DFT results

Crystal  Space group  Case  Method  Remark  Surface energy σ [J/m²]  experimental value
LuAlCO  R-3m  (01-15) slab  r2SCAN meta-GGA  -  1.57  -
W2CO2  P-6m2  (11-21) slab  r2SCAN meta-GGA  perhaps lowered by a distortion  3.14  -
BaAlSnH  P3m1  (01-12) slab  r²SCAN+rVV10  may be polar  0.90  -
BaPd3  Pm-3m  (210) slab  GGA-PBE  -  0.27  -
titanium diphosphide  Pnma  (210) slab, same orientation, cut at a different position  r2SCAN meta-GGA  -  1.12  -
hexagonal tungsten carbide  -  (10-10) slab  r²SCAN+rVV10  -  4.35  WC (P-6m2): mean surface energy = 2.8 J/m²
rock-salt mercuric telluride  -  (311) slab  GGA-PBE  -  0.11  -
ZrSi2-type hafnium disilicide  -  (021) slab  GGA-PBE  -  1.34  -
CeRh2In  Fm-3m  (110) slab  GGA-PBE  -  0.75  -
hafnium trisulfide  P2_1/m  (001) slab  r²SCAN+rVV10  -  0.17  -
CsNiGe  Pnma  (001) surface, no spin  r2SCAN meta-GGA  -  0.19  -
PrFeSi3  I4mm  (110) slab  r2SCAN meta-GGA  -  1.28  -
Pt3Sn  I4/mmm  (114) slab  r2SCAN meta-GGA  -  1.21  -
Ti3Pt11H2  C222  (010) slab  r2SCAN meta-GGA  -  0.85  -
CdI2-type magnesium iodide  -  (01-12) slab  r²SCAN+rVV10  -  0.21  -
hafnium oxysulfide  P2_13  (111) slab  r2SCAN meta-GGA  -  0.90  -
KSi3P3  Pmn21  (010) surface  r²SCAN+rVV10  -  0.44  -
LiMo4B4  P-4m2  (001) slab  r²SCAN+rVV10  -  0.50  -
TlCoS2  R-3m  (0001) slab, alternate slab termination, spin-restricted  r²SCAN+rVV10  -  0.64  -
La3Al  Pm-3m  (221) slab  r²SCAN+rVV10  -  1.01  -
PdPtSi  Pnma  (001) slab  r2SCAN meta-GGA  -  1.54  -
TlHf5N4  R-3m  (10-17) surface  r2SCAN meta-GGA  -  1.54  -
CuXeI  P4/nmm  (103) slab  r²SCAN+D4  -  0.09  -
Ba3Ca2ThSi3  P4/nmm  (001) slab  GGA-PBE  -  0.30  -
BaSrIr  F-43m  (331) surface  GGA-PBE  -  0.46  -
BaPdP  P213  (110) surface  r2SCAN meta-GGA  -  0.71  -
CaN  C2/m  (001) slab  r²SCAN+rVV10  -  0.87  -
TiO(SeO4)  P4/n  (001) slab  r²SCAN+rVV10  -  0.57  -
BaInSnH  P3m1  (01-11) slab  r²SCAN+rVV10  may be polar  0.81  -
ScRu3C  Pm-3m  (110) slab  r2SCAN meta-GGA  -  2.67  -
Ta4Hg2C3  P-3m1  (0001) slab  r2SCAN meta-GGA  -  0.52  -
Er5Pt4  R-3m  (10-17) surface  r2SCAN meta-GGA  -  1.11  -